Calculated properties

According to GFN1-xTB (tight binding), GaB4P5 (Cm, #8) (remark: doubtful) has a mean electron mass of 0.50 electron masses.

At the DFT (PBE) level, W2TiVO8 (Pmmm) (remark: doubtful) shows a lattice constant a of 2.826 Å, a lattice constant b of 6.696 Å, a lattice constant c of 6.896 Å, a density of 7.566 g/cm³, a mean distance to the nearest neighbour of 1.976 Å and a longest distance from V to its first shell of neighbours of 1.983 Å.

According to DFT (PBE), Bi3BePS4 (P-43m, #215) (remark: doubtful) has a mean electronic relative permittivity of 19.79.

At the r2SCAN+D3(BJ) level, TaMoSe2Te2 (P3m1, #156) shows a volume of 24 Å³ per atom.

At the optB86b-vdW level, LaMnO3 (Pnma) (+1.6% biaxial strain in the (001) plane) shows a density of states within about 0.4 eV of the Fermi level of 0.212 states/eV per atom, a spin polarisation near the Fermi level of 18.09 % and a largest spin moment on one atom of 3.595 μB. In the lab, unstrained LaMnO3 (perovskite, Pnma) shows an ordered moment of 3.9 μB (for Mn).

At the mBJ level, ZnNaCO3F (P-6m2, #187) shows a computed smallest direct gap of 6.021 eV.

According to DFT (r2SCAN), BaPbHf2O6 (P4/mmm) (-0.8% biaxial strain in the (001) plane) has a volume of 14 Å³ per atom.

At the DFT (PBE) level, RuGe (P63/mmc, #194) (from an initial WZ structure) shows an energy relative to the P213 structure of 513.1 meV/atom.